When P on N's site next to interstitial F in wurtzite GaN (space group P63mc) (charge -1, Cs symmetry, local vibrational mode: the 5th highest of 9, mostly of atoms other than the defect's F, in a phonon gap) is calculated with r2SCAN meta-GGA (remark: the structure may be metastable in r2SCAN), the kinetic energy distribution (KED) fraction for one phosphorus atom 2.37 Å from the defect's fluorine is 0.70, the modal KE fraction (nearby Ga, higher value of 2) is 0.17, the kinetic energy distribution (KED) fraction for one gallium atom 2.12 Å from the defect's fluorine is 0.03 and the fractional contribution of a nearby gallium atom to the kinetic energy of the mode (lesser of 2 such contributions) is 0.03.